{"formula": "hexagonal LaMgZn", "sg": "P-62m", "case": "(0001) surface plane, top layer Mg3Zn2, then La3Zn", "xc": "DFT (r2SCAN)", "work function [eV]": 3.61}